Computed values

Q: What does AM05 give for HgCdSe2 (Pmc21)?
A: The min. optical phonon freq. at Γ (imag. as negative) is 20.08 cm⁻¹.

Task: estimate the DFT (PBEsol) result for InAl3PAs3 (Pmm2) (at 8 GPa).
Answer: min. optical phonon freq. at Γ (imag. as negative) 40.01 cm⁻¹

Q: What does SevenNet-l3i5 (machine-learned potential) give for MgScCu2 (Fm-3m) (+2% biaxial strain in the (111) plane)?
A: The min. optical phonon freq. at Γ (imag. as negative) is 103.5 cm⁻¹.

Q: What does AM05 give for RbCs2As (Fm-3m, cubic)?
A: The min. optical phonon freq. at Γ (imag. as negative) is 37.93 cm⁻¹ and the birefringence Δn (n_e − n_o) is 0.000.

Task: estimate the SevenNet-l3i5 (machine-learned potential) result for kyawthuite (SbBiO4).
Answer: min. optical phonon freq. at Γ (imag. as negative) 74.60 cm⁻¹

Q: What does HSE06 hybrid DFT give for Ta2NiPdAl2 (C2/m, monoclinic)?
A: The min. optical phonon freq. at Γ (imag. as negative) is 83.36 cm⁻¹.

Q: What does r2SCAN+D3(BJ) give for V2S (P4/nmm, tetragonal)?
A: The min. optical phonon freq. at Γ (imag. as negative) is 83.52 cm⁻¹.

Task: estimate the DFT (PBEsol) result for CdZn4S4Te (R3m, rhombohedral).
Answer: min. optical phonon freq. at Γ (imag. as negative) 32.57 cm⁻¹ and in-plane (⊥ c) lattice thermal conductivity at room temperature 9.974 W/(m·K)

Q: What does r2SCAN meta-GGA give for zircon-type LuVO4 (at 6 gigapascals)?
A: The min. optical phonon freq. at Γ (imag. as negative) is 52.39 cm⁻¹, the mean clamped-ion dielectric constant is 4.219, the n_∞ (orientational average) is 2.054 and the birefringence Δn (n_e − n_o) is 0.172.

Q: What does EAM (force field) give for Zr2Fe (Cmcm)?
A: The min. optical phonon freq. at Γ (imag. as negative) is 63.67 cm⁻¹.

Task: estimate the DFT (PBEsol) result for beta-MoSi2 ([1-100], [0001] shear strain component = +3.6%).
Answer: min. optical phonon freq. at Γ (imag. as negative) 192.8 cm⁻¹

Q: What does r2SCAN meta-GGA give for TiMnPt2 (I4/mmm, tetragonal)?
A: The min. optical phonon freq. at Γ (imag. as negative) is 96.39 cm⁻¹.

Task: estimate the HSE06 hybrid DFT result for Fe3Ge (Fm-3m, cubic) (under uniaxial strain of +1.2% in the [111] direction).
Answer: min. optical phonon freq. at Γ (imag. as negative) 173.9 cm⁻¹

Q: What does optB86b-vdW give for AuCN (P6mm, hexagonal)?
A: The min. optical phonon freq. at Γ (imag. as negative) is 223.3 cm⁻¹.

Q: What does DFT (PBEsol) give for ZnPbAs2 (I-42d, tetragonal) (remark: metallic, and in good metals electrons carry most of the heat; the lattice part leaves out scattering by electrons, so may be too high)?
A: The min. optical phonon freq. at Γ (imag. as negative) is 45.64 cm⁻¹, the mean phonon thermal conductivity κ_ph at a temperature of 300 K is 7.571 W/(m·K), the in-plane (⊥ c) lattice thermal conductivity at room temperature is 7.571 W/(m·K), the c-axis phonon thermal conductivity κ_ph at room temperature is 7.571 W/(m·K) and the directionally averaged lattice thermal conductivity at room temperature without isotope scattering is 7.616 W/(m·K).

Task: estimate the DFT (PBEsol) result for Ti4SiO (P2/m, monoclinic).
Answer: min. optical phonon freq. at Γ (imag. as negative) 26.02 cm⁻¹

Task: estimate the GFN1-xTB (tight binding) result for WSe3 (Im-3, cubic).
Answer: min. optical phonon freq. at Γ (imag. as negative) 102.4 cm⁻¹

Q: What does r2SCAN meta-GGA give for AgCNS (R3m, rhombohedral) (under uniaxial strain of +0.5% in the [1-100] direction)?
A: The min. optical phonon freq. at Γ (imag. as negative) is 51.21 cm⁻¹, the mean clamped-ion dielectric constant is 3.357 and the n_∞ (orientational average) is 1.832.

Q: What does rVV10 give for GeSn2Se6 (C2/m, monoclinic)?
A: The min. optical phonon freq. at Γ (imag. as negative) is 32.01 cm⁻¹.

Task: estimate the PET-MAD-S 1.6 (machine-learned potential) result for Sr3SSe2 (P-3m1, trigonal) (under uniaxial strain of +0.5% in the [1-100] direction).
Answer: min. optical phonon freq. at Γ (imag. as negative) 78.27 cm⁻¹

Q: What does DFT (PBEsol) give for Ti4ZnCoN2 (Amm2, orthorhombic) (ε_biax = -2.4% in the (010) plane)?
A: The min. optical phonon freq. at Γ (imag. as negative) is 31.53 cm⁻¹.

Q: What does PET-OMat-S (machine-learned potential) give for Pb2HfZrO6 (P1) (at 6 GPa)?
A: The min. optical phonon freq. at Γ (imag. as negative) is 31.18 cm⁻¹.

Task: estimate the PET-OMat-S (machine-learned potential) result for Cu4SiGeSe6 (Cm, monoclinic).
Answer: min. optical phonon freq. at Γ (imag. as negative) 45.85 cm⁻¹

Task: estimate the r2SCAN meta-GGA result for Ga2GeTe (I-42d, tetragonal).
Answer: min. optical phonon freq. at Γ (imag. as negative) 61.27 cm⁻¹